Calculated properties

[r²SCAN+rVV10] (110) surface of CuCl, top Cu atom (originally bonded to 3 Cl) carrying 1 I (the surface has 1 Cl fewer), A = 1.60 nm² per surface cell (remark: the whole slab distorted, so it may not be the real surface): Cu Bader charge = 0.52 e, outward displacement of the Cu atom = 0.03 angstrom, d_min(Cu–surface) = 2.27 angstrom, residual coordination number of the Cu atom to the surface = 2